Simulation summary

With DFT (r2SCAN), we obtain for Y6TeO12 (R-3) an rms atomic displacement of yttrium per Cartesian direction at 0 K of 0.034 Å, an rms atomic displacement of tellurium per Cartesian direction at 0 K of 0.027 Å and an rms atomic displacement of oxygen per Cartesian direction at 0 K of 0.055 Å.

Calculations on PdGeS (Pca2_1) with DFT (r2SCAN) yield an rms atomic displacement of palladium per Cartesian direction at 0 K of 0.033 Å, an rms atomic displacement of germanium per Cartesian direction at 0 K of 0.038 Å and an rms atomic displacement of sulfur per Cartesian direction at 0 K of 0.046 Å.

Calculations on SrGe(BO3)2 (R-3) with DFT (r2SCAN) yield an rms atomic displacement of strontium per Cartesian direction at 0 K of 0.041 Å, an rms atomic displacement of germanium per Cartesian direction at 0 K of 0.034 Å, an rms atomic displacement of boron per Cartesian direction at 0 K of 0.050 Å and an rms atomic displacement of oxygen per Cartesian direction at 0 K of 0.054 Å.

Calculations on Eu3(BO3)2 (C2/c) with DFT (r2SCAN) yield an rms atomic displacement of europium per Cartesian direction at 0 K of 0.035 Å, an rms atomic displacement of boron per Cartesian direction at 0 K of 0.054 Å and an rms atomic displacement of oxygen per Cartesian direction at 0 K of 0.061 Å.

With DFT (r2SCAN), we obtain for Sr2TeF2 (I4/mmm) an rms atomic displacement of strontium per Cartesian direction at 0 K of 0.043 Å, an rms atomic displacement of tellurium per Cartesian direction at 0 K of 0.041 Å and an rms atomic displacement of fluorine per Cartesian direction at 0 K of 0.063 Å.

Calculations on wurtzite-stannite copper zinc silicon selenide with DFT (r2SCAN) yield an rms atomic displacement of copper per Cartesian direction at 0 K of 0.053 Å, an rms atomic displacement of zinc per Cartesian direction at 0 K of 0.049 Å, an rms atomic displacement of silicon per Cartesian direction at 0 K of 0.048 Å and an rms atomic displacement of selenium per Cartesian direction at 0 K of 0.042 Å.

With r2SCAN+rVV10, we obtain for KMgSb (P4/nmm) an rms atomic displacement of potassium per Cartesian direction at 0 K of 0.066 Å, an rms atomic displacement of magnesium per Cartesian direction at 0 K of 0.061 Å and an rms atomic displacement of antimony per Cartesian direction at 0 K of 0.041 Å.

With DFT (r2SCAN), we obtain for MoB (I41/amd) an rms atomic displacement of molybdenum per Cartesian direction at 0 K of 0.029 Å and an rms atomic displacement of boron per Cartesian direction at 0 K of 0.054 Å.

With DFT (r2SCAN), we obtain for RbSbBrF3 (P-1) an rms atomic displacement of rubidium per Cartesian direction at 0 K of 0.056 Å, an rms atomic displacement of antimony per Cartesian direction at 0 K of 0.044 Å, an rms atomic displacement of bromine per Cartesian direction at 0 K of 0.060 Å and an rms atomic displacement of fluorine per Cartesian direction at 0 K of 0.074 Å.

With DFT (r2SCAN), we obtain for CuGe2P3 (Cc) an rms atomic displacement of copper per Cartesian direction at 0 K of 0.045 Å, an rms atomic displacement of germanium per Cartesian direction at 0 K of 0.040 Å and an rms atomic displacement of phosphorus per Cartesian direction at 0 K of 0.047 Å.

Calculations on Fe9O10 (P-1) with r2SCAN+U yield an rms atomic displacement of iron per Cartesian direction at 0 K of 0.042 Å and an rms atomic displacement of oxygen per Cartesian direction at 0 K of 0.055 Å.

With r2SCAN+rVV10, we obtain for CaCuMnTe3 (P21/m) an rms atomic displacement of calcium per Cartesian direction at 0 K of 0.060 Å, an rms atomic displacement of copper per Cartesian direction at 0 K of 0.052 Å, an rms atomic displacement of manganese per Cartesian direction at 0 K of 0.052 Å and an rms atomic displacement of tellurium per Cartesian direction at 0 K of 0.042 Å.

Calculations on RbPrS2 (R-3m) with r2SCAN+rVV10 yield an rms atomic displacement of rubidium per Cartesian direction at 0 K of 0.051 Å, an rms atomic displacement of praseodymium per Cartesian direction at 0 K of 0.037 Å and an rms atomic displacement of sulfur per Cartesian direction at 0 K of 0.053 Å.

With DFT (r2SCAN), we obtain for antiperovskite Nd3InN an rms atomic displacement of neodymium per Cartesian direction at 0 K of 0.037 Å, an rms atomic displacement of indium per Cartesian direction at 0 K of 0.041 Å and an rms atomic displacement of nitrogen per Cartesian direction at 0 K of 0.059 Å.

Calculations on Rb2NaFeF6 (Fm-3m) with r2SCAN+U yield an rms atomic displacement of rubidium per Cartesian direction at 0 K of 0.049 Å, an rms atomic displacement of sodium per Cartesian direction at 0 K of 0.061 Å, an rms atomic displacement of iron per Cartesian direction at 0 K of 0.041 Å and an rms atomic displacement of fluorine per Cartesian direction at 0 K of 0.069 Å.

Calculations on Ca2HfO4 (Pbca) with DFT (r2SCAN) yield an rms atomic displacement of calcium per Cartesian direction at 0 K of 0.047 Å, an rms atomic displacement of hafnium per Cartesian direction at 0 K of 0.028 Å and an rms atomic displacement of oxygen per Cartesian direction at 0 K of 0.058 Å.